Simulation summary

ordered In₀.₅Ga₀.₅Sb₀.₅As₀.₅ (P4/nmm) / r2SCAN+SOC (remark: doubtful: the cell and its end members may not have kept one structure) / mixing enthalpy with respect to P4/nmm InGaSb₂ and P4/nmm InGaAs₂ -0.189 meV atom⁻¹
In2Ga2Sb3As (P4mm) / PET-OMAD-S (machine-learned potential) (remark: doubtful: the cell and its end members may not have kept one structure) / mixing enthalpy with respect to P4/nmm InGaSb₂ and P4/nmm InGaAs₂ 19.52 meV atom⁻¹